Calculated properties

Compound	Case	Functional	Remark	Result
atomic N adsorbed on hydroxylated bixbyite Y2O3(111), with 3.1 bridging OH per nm²	coverage of 0.52 nm⁻²	r2SCAN+rVV10	a bond of the surface opens	surface deformation energy 2.03 eV; adsorbate-slab interaction energy, excluding deformation energies -4.00 eV; non-local van der Waals contribution to the adsorption energy -0.11 eV; ΔZPVE upon adsorption 0.09 eV; maximum adsorbate vibrational wavenumber (harmonic approximation) 1136 cm⁻¹
SiH2I2 adsorbed on TiN(111) with a full monolayer of O at the next N lattice sites and 1/3 ML H bonded to the O	molecular adsorption, coverage 1.08 nm⁻²	r2SCAN+rVV10	an idealized termination	surface deformation energy 0.01 eV; distortion energy of the adsorbate, E_dist,ads 0.00 eV; adsorbate-slab interaction energy, excluding deformation energies -0.60 eV; non-local van der Waals contribution to the adsorption energy -0.38 eV; ΔZPVE upon adsorption 0.01 eV; maximum adsorbate vibrational wavenumber (harmonic approximation) 2261 cm⁻¹